Computed values

At the r²SCAN level, an antimony interstitial defect in niobium carbide (NbC) (Fm-3m) (remark: not checked against measurements; it pushes an atom of C off its site) shows a dissolution energy of Sb, referenced to bulk Sb of 11.44 eV.